DFT (LDA) run on hexagonal PbPt finished: density of electronic states g(E) within roughly 0.4 eV on either side of the Fermi level = 0.451 states/eV per atom
MVS run on Ag3O4Sb (R3c, no. 161) finished: density of electronic states g(E) within roughly 0.4 eV on either side of the Fermi level = 0.348 states/eV per atom
DFT (PBEsol) run on Ba2Zn4BiP3 (C222) finished: density of electronic states g(E) within roughly 0.4 eV on either side of the Fermi level = 0.318 states/eV per atom, ω_max(Γ) of the simulation cell = 272.4 cm-1
DFT (PBEsol) run on AgBa4Ge4Zn3 (I-42m, no. 121) finished: density of electronic states g(E) within roughly 0.4 eV on either side of the Fermi level = 0.363 states/eV per atom, VRH shear modulus G = 20.54 GPa, modulus of elasticity (Hill average) = 51.05 GPa, elastic stiffness coefficient c11 = 76.58 GPa, elastic stiffness coefficient c12 = 3.84 GPa, elastic stiffness coefficient c13 = 23.86 GPa
mBEEF run on Au2BiIn (P1, no. 1) finished: density of electronic states g(E) within roughly 0.4 eV on either side of the Fermi level = 0.376 states/eV per atom
DFT (r2SCAN) run on NbS2Se2W (Amm2, no. 38) finished: density of electronic states g(E) within roughly 0.4 eV on either side of the Fermi level = 0.445 states/eV per atom
hybrid DFT (HSE06) run on AlNi4Sc (Cmmm, no. 65) finished: density of electronic states g(E) within roughly 0.4 eV on either side of the Fermi level = 0.391 states/eV per atom
DFT (PBEsol) run on Nb2Ni3Pt (C2, no. 5) finished: density of electronic states g(E) within roughly 0.4 eV on either side of the Fermi level = 0.729 states/eV per atom, VRH shear modulus G = 78.55 GPa, modulus of elasticity (Hill average) = 211.8 GPa, ω_max(Γ) of the simulation cell = 280.7 cm-1, enthalpy of mixing ΔH_mix from the Immm end members NbPt2 and NbNi2 = -0.167 meV/atom, VRH Poisson's ratio = 0.348
DFT (r2SCAN) run on C2CrN4Nb4V (Cm, no. 8) finished: density of electronic states g(E) within roughly 0.4 eV on either side of the Fermi level = 0.372 states/eV per atom
DFT (r2SCAN) run on AlLa3Mg2Y3Zn3 (Imm2, no. 44) finished: density of electronic states g(E) within roughly 0.4 eV on either side of the Fermi level = 0.866 states/eV per atom
rVV10 run on ordered Zr0.75Ti0.25Te2 (R-3m, no. 166) (remark: doubtful) finished: density of electronic states g(E) within roughly 0.4 eV on either side of the Fermi level = 0.402 states/eV per atom
vdW-DF-cx run on AuNi5Pd2 (Cmmm, no. 65) finished: density of electronic states g(E) within roughly 0.4 eV on either side of the Fermi level = 1.511 states/eV per atom, electron spin polarization in an energy window around EF = -62.97 %, max. atomic spin moment ms = 0.755 Bohr magnetons
BLYP run on Al2Ir6Zn3Zr (Immm, no. 71), +1.5% biaxial strain in the (100) plane, other dimensions held finished: density of electronic states g(E) within roughly 0.4 eV on either side of the Fermi level = 0.251 states/eV per atom
r²SCAN+SOC run on ordered Ta2.5Nb0.5C2 (P4/m, no. 83) finished: density of electronic states g(E) within roughly 0.4 eV on either side of the Fermi level = 0.390 states/eV per atom, enthalpy of mixing ΔH_mix from the P4/mbm end members Nb3C2 and Ta3C2 = 2.636 meV/atom
DFT (LDA) run on PtSe (P4_2/mmc, no. 131) finished: density of electronic states g(E) within roughly 0.4 eV on either side of the Fermi level = 0.243 states/eV per atom
DFT (PBEsol) run on Hf2Si (I4/mcm, no. 140) (remark: doubtful) finished: density of electronic states g(E) within roughly 0.4 eV on either side of the Fermi level = 0.441 states/eV per atom
MS-PBEl run on Nb3SeTe8 (C2/m, no. 12) finished: density of electronic states g(E) within roughly 0.4 eV on either side of the Fermi level = 0.651 states/eV per atom
r²SCAN+SOC run on TaVCu6Zn4 (I4/mmm) finished: density of electronic states g(E) within roughly 0.4 eV on either side of the Fermi level = 0.474 states/eV per atom
r²SCAN+rVV10 run on Se4WZn (C2/c, no. 15), at 1.5 GPa (remark: doubtful: the average over energy may be far from the value at the Fermi level itself, and can even change the other way) finished: density of electronic states g(E) within roughly 0.4 eV on either side of the Fermi level = 0.268 states/eV per atom
hybrid DFT (HSE06) run on BiPtSbZr6 (P-6, no. 174) finished: density of electronic states g(E) within roughly 0.4 eV on either side of the Fermi level = 0.504 states/eV per atom, VRH shear modulus G = 68.18 GPa, modulus of elasticity (Hill average) = 172.7 GPa, ω_max(Γ) of the simulation cell = 222.7 cm-1, enthalpy of mixing ΔH_mix from the P-62m end members Zr6PtSb2 and Zr6PtBi2 = -0.978 meV/atom, VRH Poisson's ratio = 0.267
DFT (LDA) run on AuSn (P2/m) finished: density of electronic states g(E) within roughly 0.4 eV on either side of the Fermi level = 0.404 states/eV per atom
HSEsol run on NbAu3 (R-3m) (remark: doubtful: it relaxed to a cell whose proportions differ from the given one's by over 8%) finished: density of electronic states g(E) within roughly 0.4 eV on either side of the Fermi level = 0.986 states/eV per atom
DFT (PBEsol) run on LaO12Ta2Y4 (Cm, no. 8) (remark: doubtful: a missing or small moment may come from starting with too little spin, or none) finished: density of electronic states g(E) within roughly 0.4 eV on either side of the Fermi level = 0.074 states/eV per atom
r²SCAN+SOC run on Hf3MoGa2 (P2/m) finished: density of electronic states g(E) within roughly 0.4 eV on either side of the Fermi level = 0.337 states/eV per atom